With r2SCAN+rVV10, we obtain for the (010) surface of antipolar orthorhombic (Pbca) Hf0.5Zr0.5O2 (long axis a, with water at a chemical potential of -1.5 eV from a free molecule's energy at 0 K, lowest termination found) (remark: this method missed its lab check) a surface energy of 1.52 J/m². With r2SCAN+rVV10, we obtain for the (100) surface of antipolar orthorhombic (Pbca) HfO2 (long axis a, with water at a chemical potential of -1.5 eV from a free molecule's energy at 0 K, lowest termination found) (remark: this method missed its lab check) a surface energy of 1.74 J/m².